Computed values

r2SCAN+U predicts that orthorhombic U3O6S2 (space group Amm2, orthorhombic) has an electron m* (∥ c) of 12 m0, an electron effective mass along b of 14 m0 and an electron effective mass along [100] of 28 m0.